Computed values

| Compound | Space group | System | Functional | Remark | Result |
|---|---|---|---|---|---|
| aqueous conversion of [HfF(OH)(H2O)5]²⁺ (distorted pentagonal bipyramidal, singlet) to [HfF(OH)(H2O)6]²⁺ (dodecahedral, singlet) | - | balancing H2O in the liquid state | LC-ωPBE-D3(BJ)/SMD//B3LYP-D4 with no outer waters | not checked against measurements | standard Gibbs energy change at 25 °C 11.3 kJ mol⁻¹ |
| free-standing (101)-cut membrane of rutile-structured GeO₂ (P42/mnm) comprising 6 cationic layers | - | (2×1) surface cell of 46 Å², 2 HCl adsorbed per side | one-shot HSE06 on r2SCAN+rVV10 orbitals and geometries | not checked against measurements; sensitive to the arrangement of H | ionization energy shift with respect to the bare film (referenced to the bulk band edge, average of both faces) 0.28 eV |
| gaseous Ru(CO)4 | - | name: tetracarbonylruthenium | r2SCAN-D4//ωB97X-D3(BJ) | not checked against measurements | IP_vert 8.47 eV; AIE 7.72 eV; vertical electron affinity 1.59 eV; EA_ad 2.12 eV; VDE (anion) 2.47 eV |
| surface reaction SiHCH₃_ads → CH₃_ads + SiH_ads on Mo₃Si(110), Si termination | - | - | RPBE//rev-vdW-DF2 | - | E_a from the adsorbed reactant 1.26 eV |
| amorphous In-Ga-Zn-O (In:Ga:Zn = 2:2:1) | - | O atom (bonded to 1 In and 2 Ga at 1.86 to 2.11 Å), defect-free, melt-quenched sample 5 | HSE06 on r2SCAN geometries | such values missed their lab check; a learned potential made the glass | ¹⁷O quadrupolar coupling constant C_Q 4.49 MHz |
| a-InGaO (In:Ga = 1:2) | - | O atom (bonded to 2 In and 1 Ga; to 2 In and 2 Ga without the defect; 2.52 Å from the defect) at an O vacancy (charge +2; the missing O was bonded to 1 In and 2 Ga; nearest metals Ga at 1.7 Å, Ga at 1.9 Å, In at 2.2 Å, In at 3.2 Å and Ga at 3.5 Å) | LAK on r2SCAN geometries | such values missed their lab check; a learned potential made the glass | ¹⁷O quadrupolar coupling constant C_Q 3.73 MHz |
| Al₇BN₈ | Cm | point defect Ta(B), ordered alloy | HSE06 hybrid DFT | - | luminescence band width at 300 K for capture of a hole by the defect with charge +1 0.66 eV |
| free-standing HfO₂ slab (parent phase: monoclinic P21/c, orientation: (010), cation layers: 12) | - | unpassivated | one-shot HSE06 on r2SCAN+rVV10 orbitals and geometries | not checked against measurements | surface energy (mean of both faces) 1.46 J/m²; energy measured from that of the bulk P21/c monoclinic structure 199.6 meV per cation |
| diamond cubic Si | Fd-3m | Au on Si's site next to interstitial H, charge 0, spin 1, about Cs symmetry, nucleus: H with 1 Si at 1.69 Å and 1 Au at 1.71 Å, part of the defect, 1.71 Å from the atom with the most spin | HSE06 hybrid DFT | the ground state is unsure | isotropic ¹H HFCC a_iso -15.0 MHz; ¹H dipolar hyperfine coupling T (A∥ = a_iso + 2T) 1.39 MHz; net unpaired spin inside the atomic Voronoi polyhedron 0.051 electrons; spin-up minus spin-down s occupation in the atom's PAW sphere -0.007 electrons; PAW-sphere p spin population of the atom 0.002 electrons |
| amorphous InGaZnO4 | - | O atom (neighbours Ga at 1.87 Å (which has 4 O), Zn at 2.09 Å (3 O), In at 2.09 Å (6 O); 3.26 Å from the defect) at an O vacancy (charge 0; the missing O was bonded to 2 Ga and 1 Zn; nearest metals Ga at 2.3 Å, Zn at 2.7 Å, Ga at 3.1 Å, Ga at 3.2 Å and Zn at 3.5 Å), 1 eV broadening, energy scale calibrated to ZnO's measured peak | LAK with a full core hole on r2SCAN geometries | such values missed their lab check; a learned potential made the glass; includes a lasting rearrangement of the glass | E_onset (O K-edge, σ = 0.25 Mb) 531.56 eV; O K-edge XAS centroid (528–548 eV) 538.25 eV; position of the 1st of 2 absorption peaks at the O K edge 533.8 eV; O K-edge absorption peak energy (2nd of 2 peaks) 538.8 eV |
| an isolated pair of neutral K and Os atoms | - | lowest electronic state found, positive if the Os end is positive | scalar-relativistic r2SCAN | - | permanent dipole moment (PDM) at R = 0.3 Å 1.37 D; permanent dipole moment (PDM) at R = 0.35 Å 1.75 D; permanent dipole moment (PDM) at R = 0.4 Å 1.73 D; permanent dipole moment (PDM) at R = 0.45 Å 1.35 D; permanent dipole moment (PDM) at R = 0.5 Å 0.56 D; permanent dipole moment (PDM) at R = 0.6 Å -0.38 D |
| rutile titanium dioxide | - | point defect V(Ti), charge -3, spin 1/2, about C1 symmetry, nucleus: O with 2 Ti at 1.98 to 1.99 Å, with the most spin | HSE06 hybrid DFT | this charge is never the stable one | oxygen-17 hyperfine interaction tensor eigenvalue closest to zero 81.4 MHz; intermediate-magnitude principal value of the ¹⁷O hyperfine tensor 83.3 MHz; ¹⁷O A-tensor eigenvalue of largest magnitude -298 MHz; core contribution to the ¹⁷O Fermi contact term 110 MHz |
| gas-phase reaction Mo(CO)5 + Si(OH)2(OSiH3)2 → MoH(OSi(OH)(OSiH3)2)(CO)5 | - | second reactant: a molecular model of a geminal silanol; surface modeled: silica | ωB97M-V//ωB97X-D3(BJ) | not checked against measurements | enthalpic barrier at 298 K from infinitely separated reactants along the singlet reaction path 61.3 kJ mol⁻¹ |
| Al₃Cu₂ | P3̄m1 | - | RPBE | not checked against measurements | squared Drude plasma frequency (ħω_p)² along a 40.3 eV²; ħ²ω_p² (Drude, E ∥ c) 33.8 eV² |
| the reaction CF2O* → CF2* + O* on Rh(211) | - | - | rev-vdW-DF2 | not checked against measurements | surface reaction energy ΔE, each adsorbate in its own cell -0.23 eV |
| amorphous In-Ga-Zn oxide (In:Ga:Zn = 2:1:1) | - | O atom (of a hydroxyl; neighbours Zn at 2.03 Å (which has 4 O), In at 2.21 Å (5 O), In at 2.38 Å (7 O); H at 0.969 Å; 0.97 Å from the defect) at an O vacancy holding two H (charge +2; as one H on metal and a hydroxyl; the missing O was bonded to 3 In and 1 Zn; nearest metals Zn at 1.8 Å, In at 2.1 Å, In at 2.4 Å, In at 2.4 Å and Ga at 3.8 Å) | LAK ΔSCF on r2SCAN geometries | a learned potential made the glass; without the cell's charged background, about 0.2 eV higher per unit of positive charge | O 1s BE shift vs. mean O BE of the defect-free film 1.99 eV |
| uncovered (110) face of molybdenum | - | surface Mo atom (bonded to 10 Mo, and to N of the adsorbate; 0.1 Å above the adsorbate-free surface's top heavy atom; one of 3 alike) beside the adsorbed product of the step NH2* → NH* + H* (earlier: NH2 is adsorbed alone), adsorbate coverage of 0.89 per nm² | r2SCAN ΔSCF on r2SCAN+rVV10 geometries | the product may have lower forms | Mo 3d5/2 BE (vs. E_F, one-point calibration to experiment) 227.91 eV; ΔBE(Mo 3d5/2) vs. the substrate peak 0.02 eV; Mo 3d5/2 CLS in the initial-state approximation, relative to the substrate peak 0.14 eV; ΔBE_final(Mo 3d5/2) vs. substrate peak -0.12 eV |
| amorphous In-Ga-Zn-O (In:Ga:Zn = 3:1:2) | - | O atom (bonded to 1 In, 1 Ga and 1 Zn; 2.77 Å from the defect) at interstitial H (charge +1; as a hydroxyl; nearest metals In at 2.5 Å, Zn at 2.5 Å, Zn at 2.5 Å, Ga at 2.7 Å and Ga at 3.0 Å) | r2SCAN meta-GGA | such values missed their lab check; a learned potential made the glass | ¹⁷O quadrupolar coupling constant C_Q 6.43 MHz; asymmetry parameter of the nuclear quadrupole interaction 0.38 |
| rupture of the Si–N linkage of Si(NH₂)₂F-NHSiH₃, a molecular model of silicon nitride, by HF together with HCl in aqueous medium | - | 3 additional explicit water molecules, 1 M preassociated etchant, associative pathway | PBE0-D3(BJ)/SMD//B3LYP-D4 | this method missed its lab check | Gibbs free energy of the third intermediate (adduct) relative to the separated reactants at 25 °C -65.6 kJ mol⁻¹; ΔG(isolated reactants → TS4 with 2 H transfers) at 25 °C -57.1 kJ mol⁻¹; ΔG(INT4) vs. separated reactants (adduct, 25 °C) -136.9 kJ mol⁻¹; Gibbs energy change from the separated reactants to the fifth transition state (Si–N bond rupture) at 25 °C -104.6 kJ mol⁻¹; ΔG of the product complex vs. separated reactants (25 °C) -121.9 kJ mol⁻¹ |
| gaseous Mn(allyl)⁻ | - | sextet, anion of: (allyl)manganese | ωB97X-D3(BJ) | - | shortest central atom–ligand distance d(Mn–C) 2.604 Å; max. central atom-ligand distance d(Mn-C) 2.652 Å |
| Ruddlesden-Popper Ca3Zr2O7 | - | (001) film at 0% biaxial strain, space group Cmc21, the ideal Ruddlesden-Popper cell's axes a ≤ b, single domain at 0 K and fixed strain | r2SCAN+rVV10 with PBEsol's Born charges and ε∞ | not checked against measurements | effective dielectric constant perpendicular to the film plane over a ±1 MV/cm field range 21.7; change in out-of-plane polarization from 0 to 1 MV/cm 1.83 μC/cm2; out-of-plane energy storage density at 1 MV/cm 0.91 J/cm³ |
| 2H-aluminum nitride | - | point defect As(N), charge +3, spin 1/2, about C1 symmetry, nucleus: Al with 3 N at 1.83 to 1.84 Å and 1 As at 2.53 Å, 2.53 Å from the atom with the most spin | DD-PBE0 on HSE06 geometries | the isotropic part lacks core polarization | ²⁷Al Fermi contact coupling A_iso -3.83 MHz; b(²⁷Al) = (A_∥ − A_iso)/2 7.73 MHz |
| amorphous SiO2 with 4.1 OH per nm² | - | reaction O-[C5H13O2Si]* + HfCp(NMe2)3 → O-Hf(C5H5)(NMe2)2* + [C5H13O2Si]NMe2 (HfCp(NMe2)3 = (cyclopentadienyl)tris(dimethylamido)hafnium) at a full inhibitor layer of trimethoxy(propyl)silane (bound by Si(nPr)(OMe)3 + H* → SiC5H13O2* + CH4O; 2.8 per nm²), 1.45 nm² cell, gas at 10 Pa | transition-state theory on HSE06-D3(BJ)//r2SCAN+rVV10 | not checked against measurements; from a constrained structure, not a true saddle; one patch of a glass that a learned potential made; the final products' energy is unknown; the slab has a lower form; with estimated vibrations | log10(net TOF / s⁻¹) at 150 °C, without competing reactions -53.1; log10(net TOF / s⁻¹) at 250 °C, without competing reactions -44.0; log10(net TOF / s⁻¹) at 350 °C, without competing reactions -37.7 |
| amorphous In-Ga-Zn oxide (In:Ga:Zn = 3:2:1) | - | Ga atom (bonded to 4 O; 3.38 Å from the defect) at interstitial H (charge +1; as a hydroxyl; nearest metals Ga at 2.4 Å, Ga at 2.7 Å, In at 2.8 Å, Ga at 3.1 Å and Ga at 3.4 Å) | LAK on r2SCAN geometries | such values missed their lab check; a learned potential made the glass | NQCC C_Q for Ga-71 14.6 MHz |